First-principles data

| Compound | System | Functional | Remark | Result |
|---|---|---|---|---|
| a-InGaZnO$_4$ (cooling rate 3 K/ps) | O atom (bonded to 1 In, 1 Ga and 2 Zn; 3.22 Å from the defect) at an O vacancy holding one H (charge +1; as H on metal; the missing O was bonded to 1 In, 1 Ga and 2 Zn; nearest metals Zn at 1.8 Å, In at 2.2 Å, Zn at 2.3 Å, Zn at 3.0 Å and Ga at 3.1 Å) | HSE06 on r2SCAN geometries | such values missed their lab check; a learned potential made the glass | quadrupole coupling C_Q of ¹⁷O 2.41 MHz |
| In-Ga-Zn oxide (amorphous, 1:1:2 metal atomic ratio) | O atom (bonded to 1 In, 1 Ga and 2 Zn; 3.55 Å from the defect) at interstitial H (charge +1; as a hydroxyl; nearest metals Ga at 2.3 Å, Zn at 2.4 Å, Ga at 2.7 Å, Zn at 2.9 Å and Ga at 3.6 Å) | LAK on r2SCAN geometries | such values missed their lab check; a learned potential made the glass | quadrupole coupling C_Q of ¹⁷O -2.37 MHz |
| amorphous In-Ga oxide (In:Ga = 3:1) | O atom (bonded to 4 In at 2.08 to 2.29 Å), defect-free, quenched sample 1 | HSE06 on r2SCAN geometries | such values missed their lab check; a learned potential made the glass | quadrupole coupling C_Q of ¹⁷O 2.26 MHz |
| In-Ga-Zn oxide (amorphous, 3:1:1 metal atomic ratio) | O atom (bonded to 3 In and 1 Zn; 3.23 Å from the defect) at an O vacancy holding two H (charge 0; as two H on metals; the missing O was bonded to 3 In and 1 Ga; nearest metals Ga at 1.8 Å, In at 2.3 Å, In at 2.7 Å, In at 2.7 Å and In at 3.4 Å) | HSE06 on r2SCAN geometries | such values missed their lab check; a learned potential made the glass | quadrupole coupling C_Q of ¹⁷O 2.74 MHz |
| In-Ga-Zn oxide (amorphous, 4:1:1 metal atomic ratio) | O atom (bonded to 2 In and 2 Ga; 3.51 Å from the defect) at interstitial H (charge +1; as a hydroxyl; nearest metals In at 2.7 Å, In at 2.7 Å, In at 2.8 Å, In at 3.0 Å and In at 3.1 Å) | HSE06 on r2SCAN geometries | such values missed their lab check; a learned potential made the glass; the structure isn't a minimum in HSE06; includes a lasting rearrangement of the glass | quadrupole coupling C_Q of ¹⁷O -1.90 MHz |
| Ga$_2$O$_3$ in the amorphous phase | O atom (bonded to 3 Ga; 2.54 Å from the defect) at interstitial H (charge +1; as a hydroxyl; nearest metals Ga at 2.4 Å, Ga at 2.5 Å, Ga at 2.6 Å, Ga at 2.6 Å and Ga at 2.7 Å) | LAK on r2SCAN geometries | such values missed their lab check; a learned potential made the glass | quadrupole coupling C_Q of ¹⁷O 4.34 MHz |
| In-Ga-Zn oxide (amorphous, 1:3:2 metal atomic ratio) | O atom (neighbours Ga at 1.81 Å (which has 4 O), Ga at 1.82 Å (4 O); 3.42 Å from the defect) at an O vacancy holding one H (charge -1; as H on metal; the missing O was bonded to 1 In, 1 Ga and 1 Zn; nearest metals Zn at 1.5 Å, Ga at 1.6 Å, In at 2.4 Å, Ga at 3.1 Å and Zn at 3.3 Å) | DFT-r2SCAN | such values missed their lab check; a learned potential made the glass; the structure isn't a minimum in HSE06; metals trap two of the electrons, and in HSE06 such forms are almost never as stable as charge +1 | quadrupole coupling C_Q of ¹⁷O 4.86 MHz; field-gradient asymmetry η 0.82 |